the Σ3 (111)[1-10] symmetric tilt grain boundary in CsCl-type RhAl with interstitial O (one solute atom per 0.61 nm²) was studied in PBEsol (remark: not checked against measurements), where its lowest segregation energy relative to an interstitial site in bulk RhAl (negative = favored) equals -1.20 eV.